ScV2B6 [P63/mmc] was studied in HSE (remark: doubtful: it includes the strain energy of another functional's geometry), where its relative energy vs. the P6/mmm ordering with 50% heteroatomic pairs equals -8.848 meV/atom.